First-principles data

- PdNiTe [Pnma], (010) surface, 3.7 Å film: GGA-PBEsol specific surface energy 0.83 J/m^2
- monoclinic Ag₄Pt₇(001) surface [C2/m], 20.1 Å thick: r²SCAN specific surface energy 1.63 J/m^2
- tetragonal Co₄NiPt₅(110) surface [P4/mmm], 7.5 Å thick: MACE-MPA-0 (machine-learned potential) specific surface energy 2.05 J/m^2
- Ir2ZnAl [Fm-3m], (110) surface, 12.7 Å film: r²SCAN specific surface energy 2.33 J/m^2
- Hf2GaN [R-3m], (11-20) surface, 9.5 Å film: BLYP (remark: doubtful: it includes the strain energy of another functional's geometry) specific surface energy 1.46 J/m^2
- tetragonal CoNiTa(100) surface [I4mm], 4.7 Å thick: PET-OMat-S (machine-learned potential) specific surface energy 2.74 J/m^2
- rhombohedral C₄MoTi₃(112̄0) surface [R3̄m], 7.6 Å thick: HSE (remark: doubtful: it includes the strain energy of another functional's geometry) specific surface energy 3.63 J/m^2
- tetragonal Ge₂Ta₃(100) surface [P4/mbm], 13.6 Å thick: optPBE-vdW (remark: doubtful: it includes the strain energy of another functional's geometry) specific surface energy 1.98 J/m^2
- CsAlSe2 [C2/c], (100) surface, 10.6 Å film: SOGGA (remark: doubtful: it includes the strain energy of another functional's geometry) specific surface energy 0.18 J/m^2
- TiTa2NbMo4 [R-3m], (11-20) surface, 4.5 Å film: r²SCAN+SOC (remark: doubtful: it includes the strain energy of another functional's geometry) specific surface energy 2.74 J/m^2
- orthorhombic GaMgSc(001) surface [Pnma], 8.3 Å thick: GGA-PBEsol specific surface energy 1.34 J/m^2
- tetragonal MoRuV(001) surface [P4/nmm], 9.2 Å thick: MACE-MPA-0 (machine-learned potential) specific surface energy 2.07 J/m^2
- ZnMoF6 [R-3], (11-20) surface, 10.4 Å film: r²SCAN specific surface energy 0.62 J/m^2
- hexagonal InSbSn(112̄0) surface [P6₃mc], 6.4 Å thick: r²SCAN specific surface energy 0.29 J/m^2
- tetragonal LaNi₂PSn(100) surface [P4/nmm], 4.3 Å thick: HSEsol (remark: doubtful: it includes the strain energy of another functional's geometry) specific surface energy 1.20 J/m^2
- tetragonal Br₂Cl₄Rb₂Zr(101) surface [I4/m], 11.9 Å thick: HSE12 (remark: doubtful: it includes the strain energy of another functional's geometry) specific surface energy 0.06 J/m^2
- hexagonal PdTe(101̄0) surface, 10.8 Å thick: SOGGA specific surface energy 0.63 J/m^2
- tetragonal Ir₅TaW₄(110) surface [P4/mmm], 5.9 Å thick: r²SCAN specific surface energy 3.61 J/m^2
- cubic Al₂RhRu(110) surface [Fm3̄m], 10.5 Å thick: LDA (remark: doubtful: it includes the strain energy of another functional's geometry) specific surface energy 2.61 J/m^2
- VPd11 [Cmmm], (010) surface, 17.4 Å film: HSE (remark: doubtful: it includes the strain energy of another functional's geometry) specific surface energy 1.47 J/m^2
- In2AlAs3 [C2221], (110) surface, 5.6 Å film: rMS-RPBEl (remark: doubtful: it includes the strain energy of another functional's geometry) specific surface energy 0.57 J/m^2
- AuAg4Zn4 [I4/mmm], (110) surface, 12.4 Å film: r²SCAN (remark: doubtful: it includes the strain energy of another functional's geometry) specific surface energy 0.99 J/m^2
- cubic AlCuRhSc(110) surface [F4̄3m], 10.9 Å thick: GGA-PBEsol specific surface energy 1.54 J/m^2
- Ti3NbC2N2 [R3m], (11-20) surface, 6.1 Å film: HSE (remark: doubtful: it includes the strain energy of another functional's geometry) specific surface energy 3.22 J/m^2
- HgZn2Te3 [Imm2], (010) surface, 6.6 Å film: GGA-PBEsol specific surface energy 0.33 J/m^2
- orthorhombic BaPtZn₃(010) surface [Cmc2₁], 18.0 Å thick: N12 (remark: doubtful: it includes the strain energy of another functional's geometry) specific surface energy 0.53 J/m^2
- 2H-GaP(112̄0) surface, 3.8 Å thick: PET-OMAD-S+D3(BJ) (machine-learned potential) specific surface energy 0.97 J/m^2; vs experiment: GaP (F-43m): surface energy 2 J/m² (single crystal, (111) face, indentation bend fracture)
- monoclinic Au₅Ta(100) surface [C2/m], 17.9 Å thick: LDA (remark: doubtful: it includes the strain energy of another functional's geometry) specific surface energy 1.49 J/m^2
- hexagonal AgAs₂AuCa₂(112̄0) surface [P6̄m2], 8.8 Å thick: HSE (remark: doubtful: it includes the strain energy of another functional's geometry) specific surface energy 0.81 J/m^2
- monoclinic Hf₂RuSi₂(010) surface [C2/m], 4.0 Å thick: HSE (remark: doubtful: it includes the strain energy of another functional's geometry) specific surface energy 2.53 J/m^2
- tetragonal Rh₂Ru(001) surface [I4/mmm], 5.7 Å thick: PET-OMAD-S (machine-learned potential) specific surface energy 2.37 J/m^2
- V3W [Cmcm], (001) surface, 8.5 Å film: LDA (remark: doubtful: it includes the strain energy of another functional's geometry) specific surface energy 3.14 J/m^2